Zr2SiAsTe2 (space group P-4m2, #115), at the lattice parameters of Zr2GeAsTe2
functional: r2SCAN+D3(BJ)
remark: without LO-TO splitting
highest zone-center phonon frequency: 322 cm⁻¹